Task: estimate the r2SCAN meta-GGA result for tetragonal AgMgSn (I4mm) (lattice fixed to that of AgInSn).
Answer: ρ × λ parallel to the c axis 11.81 10⁻¹⁶ Ω m²

Q: What does DFT (PBEsol) give for tetragonal LaCu2SnGe (I4mm)?
A: The ρ × λ parallel to the c axis is 14.40 10⁻¹⁶ Ω m².

Task: estimate the r2SCAN meta-GGA result for trigonal Mo2Zn (P-3m1) (lattice fixed to that of Mo2Al).
Answer: ρ × λ parallel to the c axis 17.56 10⁻¹⁶ Ω m²

Task: estimate the r2SCAN meta-GGA result for rhombohedral Sc2In2O (R-3m).
Answer: ρ × λ parallel to the c axis 32.70 10⁻¹⁶ Ω m²

Q: What does WC give for tetragonal Mg3AuZn2 (P4/mmm)?
A: The ρ × λ parallel to the c axis is 10.14 10⁻¹⁶ Ω m².

Q: What does r2SCAN meta-GGA give for LaTiSi (P4/nmm)?
A: The ρ × λ parallel to the c axis is 14.96 10⁻¹⁶ Ω m².

Q: What does r2SCAN meta-GGA give for Sn5C (P3m1)?
A: The ρ × λ parallel to the c axis is 88.20 10⁻¹⁶ Ω m².

Task: estimate the r2SCAN meta-GGA result for V2Ir3Si (P4/mmm).
Answer: ρ × λ parallel to the c axis 16.00 10⁻¹⁶ Ω m²

Task: estimate the r2SCAN meta-GGA result for hexagonal LaCd3Al2 (P6/mmm).
Answer: ρ × λ parallel to the c axis 14.36 10⁻¹⁶ Ω m²

Task: estimate the r2SCAN meta-GGA result for tetragonal LaRu2Ga2 (I4/mmm).
Answer: ρ × λ parallel to the c axis 11.68 10⁻¹⁶ Ω m²

Q: What does r2SCAN meta-GGA give for tetragonal MgSi4 (I4/m)?
A: The ρ × λ parallel to the c axis is 6.185 10⁻¹⁶ Ω m².

Task: estimate the r2SCAN meta-GGA result for rhombohedral Sr2PtRh3 (R-3m).
Answer: ρ × λ parallel to the c axis 12.96 10⁻¹⁶ Ω m²

Task: estimate the r2SCAN meta-GGA result for CaMgCu (P4/nmm).
Answer: ρ × λ parallel to the c axis 18.18 10⁻¹⁶ Ω m²

Q: What does r2SCAN meta-GGA give for tetragonal SrTaIr2Al (I-4m2)?
A: The ρ × λ parallel to the c axis is 18.82 10⁻¹⁶ Ω m².

Task: estimate the r2SCAN meta-GGA result for hexagonal BaAgSi (P6_3/mmc).
Answer: ρ × λ parallel to the c axis 52.44 10⁻¹⁶ Ω m²

Task: estimate the DFT (PBEsol) result for tetragonal Zr2AgSi (P4/mmm) (lattice fixed to that of Zr2AgAl).
Answer: ρ × λ parallel to the c axis 27.82 10⁻¹⁶ Ω m²

Q: What does r2SCAN meta-GGA give for tetragonal YNbSi (P4/nmm)?
A: The ρ × λ parallel to the c axis is 12.71 10⁻¹⁶ Ω m².

Q: What does DFT (PBEsol) give for CaLa (P4/nmm)?
A: The ρ × λ parallel to the c axis is 26.23 10⁻¹⁶ Ω m².

Q: What does DFT (PBEsol) give for In3S (R-3m) (on the lattice of In3Se)?
A: The ρ × λ parallel to the c axis is 13.01 10⁻¹⁶ Ω m².

Q: What does r2SCAN meta-GGA give for Ag2CuAl3 (P3m1)?
A: The ρ × λ parallel to the c axis is 14.24 10⁻¹⁶ Ω m².

Q: What does r2SCAN meta-GGA give for AuSn2In (I-4m2) (on the lattice of AuAg2In)?
A: The ρ × λ parallel to the c axis is 7.327 10⁻¹⁶ Ω m².

Task: estimate the r2SCAN meta-GGA result for tetragonal AgSc4Zr (P4/mmm).
Answer: ρ × λ parallel to the c axis 26.56 10⁻¹⁶ Ω m²

Task: estimate the r2SCAN meta-GGA result for rhombohedral Sc2InTe (R3m) (lattice fixed to that of Sc2InSe).
Answer: ρ × λ parallel to the c axis 29.66 10⁻¹⁶ Ω m²

Q: What does r2SCAN meta-GGA give for CdAg (I41/amd)?
A: The ρ × λ parallel to the c axis is 10.04 10⁻¹⁶ Ω m².

Task: estimate the r2SCAN meta-GGA result for trigonal Sc3Sb2Se (P-3m1).
Answer: ρ × λ parallel to the c axis 39.63 10⁻¹⁶ Ω m²

Q: What does DFT (PBEsol) give for hexagonal CuInSn (P6_3mc)?
A: The ρ × λ parallel to the c axis is 9.436 10⁻¹⁶ Ω m².

Q: What does r²SCAN+D3(BJ) give for trigonal LaAu2ZnGa2 (P-3m1)?
A: The ρ × λ parallel to the c axis is 16.96 10⁻¹⁶ Ω m².

Q: What does r2SCAN meta-GGA give for tetragonal SrCuGe2Si (I4mm)?
A: The ρ × λ parallel to the c axis is 78.13 10⁻¹⁶ Ω m².

Q: What does r2SCAN meta-GGA give for Hf4GaP (I422)?
A: The ρ × λ parallel to the c axis is 13.16 10⁻¹⁶ Ω m².

Q: What does DFT (PBEsol) give for hexagonal YZnAs (P-6m2)?
A: The ρ × λ parallel to the c axis is 59.12 10⁻¹⁶ Ω m², the Hill-averaged Poisson ratio is 0.289, the polycrystalline longitudinal sound velocity is 4.578 km s⁻¹, the transverse elastic wave velocity in the polycrystal is 2.495 km s⁻¹ and the Debye temperature (elastic) is 308.8 K.

Task: estimate the r2SCAN meta-GGA result for CuAl2-type Ta2Ni.
Answer: ρ × λ parallel to the c axis 9.068 10⁻¹⁶ Ω m²

Q: What does DFT (PBEsol) give for trigonal YLaAl2Si2 (P-3m1)?
A: The ρ × λ parallel to the c axis is 45.01 10⁻¹⁶ Ω m², the Hill-averaged Poisson ratio is 0.214, the polycrystalline longitudinal sound velocity is 6.090 km s⁻¹, the transverse elastic wave velocity in the polycrystal is 3.675 km s⁻¹ and the Debye temperature (elastic) is 439.1 K.